Simulation summary

At the PET-OMat-S (machine-learned potential) level, Sc$_4$Sb$_2$PSe (P4/mmm) shows a lowest optical phonon at the zone centre (negative if imaginary) of 66.01 cm⁻¹.
At the rVV10 level, Ca$_2$FeO$_3$Br (P4/nmm) (remark: not the ground state) shows a lowest optical phonon at the zone centre (negative if imaginary) of 37.18 cm⁻¹.
At the GGA-PBEsol level, La2Zr2O7 (P21) shows a lowest optical phonon at the zone centre (negative if imaginary) of 50.27 cm⁻¹, a mean electronic relative permittivity of 4.870 and a long-wavelength refractive index (mean over directions) of 2.207.
At the GGA-PBEsol level, Rb$_2$ScSbS$_4$ (P2/m) shows a lowest optical phonon at the zone centre (negative if imaginary) of 60.23 cm⁻¹, a mean electronic relative permittivity of 7.379 and a long-wavelength refractive index (mean over directions) of 2.716.
At the SevenNet-0 (machine-learned potential) level, PdNi$_2$AuIn$_6$ (Pm) shows a lowest optical phonon at the zone centre (negative if imaginary) of 34.88 cm⁻¹.
According to PET-OMat-S (machine-learned potential), Nb7Ge (I4/mmm) has a lowest optical phonon at the zone centre (negative if imaginary) of 79.18 cm⁻¹.
According to PET-OMat-S (machine-learned potential), Hf$_2$Al (I4/mmm) has a lowest optical phonon at the zone centre (negative if imaginary) of 129.1 cm⁻¹.
According to PET-MAD-S 1.6 (machine-learned potential), Cu$_3$PTe$_4$ (I$\bar{4}$2m) has a lowest optical phonon at the zone centre (negative if imaginary) of 55.52 cm⁻¹.